| Compound | Case | Method | Remark | Harmonic wavenumber [cm-1] |
|---|---|---|---|---|
| SiO₂(101) (α-cristobalite, 4.9 single silanols/nm²) | band of the antisymmetric Hf-Cl stretch of Cl bonded to Hf (one mode per cell) at the reacting site after the step Ta-O-H* + HfCl4 → Ta-O-HfCl3* + HCl (earlier: TaCl5 binds at O-H and loses Cl as HCl, then H2O replaces the grafted group's Cl with OH, releasing HCl (four times)), 1.6 nm² supercell | rev-vdW-DF2 | such values missed their lab check in r2SCAN+rVV10; the product may have lower forms; less sure, as it couples to atoms that were held | 321 |